| Compound | Symmetry | Theory | Remark | Result |
|---|---|---|---|---|
| CaZn2 | Imma | r2SCANh | - | bulk modulus 49 GPa |
| double perovskite Sr2InNbO6 | P21/c | PBE+D3 | of the electrons alone, at long wavelengths | refractive index 2.17; birefringence 0.0109 |